Within scalar-relativistic r2SCAN, an isolated system of one neutral rubidium atom and one neutral thallium atom (state: lowest found, ratio: interaction energy / unscreened nuclear repulsion energy) (remark: not checked against measurements) is found to have a screening function (0.35 Å apart) of 0.0827, a screening function (0.4 Å apart) of 0.0653, a screening function (0.45 Å apart) of 0.0517, a screening function (0.5 Å apart) of 0.0409, a screening function (0.6 Å apart) of 0.0267 and a screening function (0.7 Å apart) of 0.0183.

Within scalar-relativistic r2SCAN, an isolated system of one neutral argon atom and one neutral scandium atom (state: lowest found, ratio: interaction energy / unscreened nuclear repulsion energy) (remark: not checked against measurements) is found to have a screening function (3 Å apart) of 8.33e-05, a screening function (3.25 Å apart) of 5.38e-05 and a screening function (3.5 Å apart) of 3.26e-05.

Within scalar-relativistic r2SCAN, an isolated system of one neutral antimony atom and one neutral lutetium atom (state: lowest found, ratio: interaction energy / unscreened nuclear repulsion energy) (remark: not checked against measurements) is found to have a screening function (1.5 Å apart) of 0.00100, a screening function (1.6 Å apart) of 0.000706, a screening function (1.8 Å apart) of 0.000321, a screening function (2 Å apart) of 9.76e-05, a screening function (2.2 Å apart) of -2.89e-05 and a screening function (2.4 Å apart) of -9.16e-05.

an isolated system of one neutral tungsten atom and one neutral mercury atom (state: lowest found, ratio: interaction energy / unscreened nuclear repulsion energy) was studied in scalar-relativistic r2SCAN (remark: not checked against measurements), where its screening function (1 Å apart) equals 0.00385 and its screening function (1.1 Å apart) equals 0.00267.

an isolated system of one neutral vanadium atom and one neutral ruthenium atom (state: lowest found, ratio: interaction energy / unscreened nuclear repulsion energy) was studied in scalar-relativistic r2SCAN (remark: not checked against measurements; r2SCAN's free V atom has a configuration that isn't the lowest in CCSD(T)), where its screening function (0.9 Å apart) equals 0.0103, its screening function (1 Å apart) equals 0.00659, its screening function (1.1 Å apart) equals 0.00414, its screening function (1.2 Å apart) equals 0.00248, its screening function (1.3 Å apart) equals 0.00133 and its screening function (1.4 Å apart) equals 0.000559.

Within scalar-relativistic r2SCAN, an isolated pair of neutral Br and Cs atoms (lowest electronic state found, the interaction energy over the bare nuclei's repulsion) (remark: not checked against measurements) is found to have a screening function (2.2 Å apart) of 2.77e-05, a screening function (2.4 Å apart) of -0.000186 and a screening function (2.6 Å apart) of -0.000322.

Within scalar-relativistic r2SCAN, an isolated pair of neutral S and Fe atoms (lowest electronic state found, the interaction energy over the bare nuclei's repulsion) (remark: not checked against measurements) is found to have a screening function (1.1 Å apart) of 0.00636, a screening function (1.2 Å apart) of 0.00419, a screening function (1.3 Å apart) of 0.00258, a screening function (1.4 Å apart) of 0.00136, a screening function (1.5 Å apart) of 0.000432 and a screening function (1.6 Å apart) of -0.000246.

an isolated pair of neutral Ag and W atoms (lowest electronic state found, the interaction energy over the bare nuclei's repulsion) was studied in scalar-relativistic r2SCAN (remark: not checked against measurements), where its screening function (0.4 Å apart) equals 0.0623, its screening function (0.45 Å apart) equals 0.0484, its screening function (0.5 Å apart) equals 0.0380, its screening function (0.6 Å apart) equals 0.0246, its screening function (0.7 Å apart) equals 0.0164 and its screening function (0.8 Å apart) equals 0.0109.